We ran RPBE on r²SCAN geometries on Ta diffusing by the vacancy mechanism in cubic NiAl (nickel monoaluminide) (space group Pm$\bar{3}$m) (on Al's site, paired with a vacancy of Al, rich limits set by the pure elements or spontaneous vacancies, ignoring other compounds) (remark: the same calculation in r2SCAN missed its lab check; an upper bound; diffusion in real samples may be far faster) and found that its diffusion activation energy at the equilibrium vacancy concentration under Ni-rich conditions is 2.41 eV and its diffusion activation energy at the equilibrium vacancy concentration under Al-rich conditions is 3.45 eV.

When intact adsorbed RuCp2 on bare Si(100), with buckled dimers (p(2×2)) (coverage 0.85 per nm²) is calculated with r²SCAN on r²SCAN+rVV10 geometries (remark: partly dissociated, with a bond stretched by over 18%), the adsorption-induced vacuum level shift ΔE$_{vac}$ (relative to the surface without adsorbate) is -1.27 eV.

When the gas-phase reaction MoF5(NEtMe) → MoF5 + NEtMe is calculated with a collision-limit estimate on ωB97M(2)//PBE0-D3(BJ) (remark: not checked against measurements), the log10 k$_∞$ (s⁻¹), upper bound, 200 °C is -3.9, the log10 k$_∞$ (s⁻¹), upper bound, 300 °C is 0.2 and the log10 k$_∞$ (s⁻¹), upper bound, 400 °C is 3.1.

We ran PBEsol on rocksalt MgO with 2 Mg replaced by Be in a supercell of 16 formula units (one quasi-random cell, (111) film clamped to the lattice of NbN, space group P1, pseudocubic axes a ≤ b ≤ c) (remark: the same calculation in PBEsol on the r2SCAN+rVV10 structure missed its lab check) and found that its aa component of the electronic dielectric tensor is 3.26, its b-axis optical permittivity is 3.26 and its ε^∞_cc is 3.28.